Simulation summary

[HSE06 hybrid DFT] lead tin iodide PbSn₂I₆ (R3̄m, #166): computed E_gap = 2.5 eV
[r2SCAN meta-GGA] intermetallic Ti₇Zn (I4/mmm, #139): zinc electric field gradient (Vzz) = 1.93 ×10²¹ V/m², quadrupole asymmetry parameter for zinc = 0.16, magnitude of the Zn quadrupole coupling constant = 5.70 MHz, highest Zn NQR frequency = 1.70 MHz
[r2SCAN meta-GGA] yttrium niobium ruthenium boride Y₂NbRu₅B₂ (P4/mbm, #127): PDOS(EF) of yttrium 4d orbitals per eV per atom of Y = 0.29, PDOS(EF) of niobium 4d orbitals per eV per atom of Nb = 0.39, PDOS(EF) of ruthenium 4d orbitals per eV per atom of Ru = 0.71, PDOS(EF) of boron 2p orbitals per eV per atom of B = 0.20
[r2SCAN+U] barium neodymium molybdenum oxide Ba₂NdMoO₆ (C2/m, #12) (remark: 4f levels left out): E_hull = 5 meV/atom, crystal density = 6.48 g/cm^3, total magnetic moment μ_tot excluding 4f electrons = 0.00 μB per formula unit
[r2SCAN meta-GGA] V5Ru3 (Cmmm): magnetic moment = 0.1 μB per atom
[r2SCAN+U] cesium rubidium plutonium fluoride Cs₂RbPuF₆ (Fm3̄m, #225): E_f = -3.4 eV atom⁻¹
[r2SCAN+rVV10 shifted to the HSE06 gap] potassium calcium terbium bromide KCaTbBr₆ (P3̄1c, #163): ordinary-ray index of refraction at a wavelength of 589 nm = 1.78, nc(589 nm) = 1.77
[r2SCAN meta-GGA] intermetallic YCo₄Ga (F4̄3m, #216): closest Co–Co contact distance = 2.46 Å, distance between the nearest cobalt and gallium atoms = 2.88 Å, distance between the nearest yttrium and cobalt atoms = 2.88 Å
[r2SCAN meta-GGA] intermetallic Ca₃Mg₂In₉ (Immm, #71): ρλ along the worst axis = 20.9 ×10⁻¹⁶ Ω m²
[HSE06 hybrid DFT] copper ruthenium oxide Cu₂Ru₃O₈ (C2/m, #12): computed Eg^dir = 1.48 eV
[r2SCAN meta-GGA] GdYRu2Si4 (Pm): volume = 18 Å³ per atom
[r2SCAN+rVV10] Rb3Ca2NpS6 (C2/m): magnetic moment = 0.2 μB per atom
[r2SCAN meta-GGA] scandium titanium oxide Sc₄Ti₃O₁₂ (P1, #1): elastic tensor component C11 = 265 GPa, elastic tensor component C12 = 137 GPa, elastic tensor component C13 = 143 GPa, elastic tensor component C22 = 297 GPa, elastic tensor component C23 = 114 GPa, elastic tensor component C33 = 296 GPa
[HSE06 hybrid DFT] Fr₃O₄At (Imm2, #44): computed E_gap = 3.0 eV
[r2SCAN meta-GGA] Ba₂Zn₃As₂O₂ (I4/mmm, #139): mn* parallel to the (001) plane = 0.17 m_0, c-axis electron effective mass = 1.0 m_0
[r2SCAN shifted to the HSE06 gap] Rb3Ag(SeO4)2 (P-3m1): n∞ = 1.69, ε∞ = 2.86, RI at 589 nm = 1.71, double refraction at long wavelengths = 0.018, birefringence at 589 nm = 0.018, V-number = 44